First-principles data

| Crystal | Symmetry | System | Theory | Result |
|---|---|---|---|---|
| MgCrPd6 | Pmmm | Cu substituting for Cr, 1 in 4 | r²SCAN | lattice constant a 3.905 Å; lattice constant b 3.906 Å; lattice constant c 7.806 Å; mean distance from the doped site to its 12 nearest neighbours 2.737 Å; change in volume per atom -0.481 % |
| monoclinic ZrS2 (zirconium disulfide) | C2/m | - | HSE | lattice constant a 18.78 Å; lattice constant b 3.704 Å; lattice constant c 6.011 Å; β of the conventional cell 90.65 ° |
| trigonal TiHfAsP | P-3m1 | - | GGA-PBEsol | bulk modulus 142 GPa |
| tetragonal GaFeMn | I4mm | - | GGA-PBEsol | net magnetic moment 0.1 μB/atom |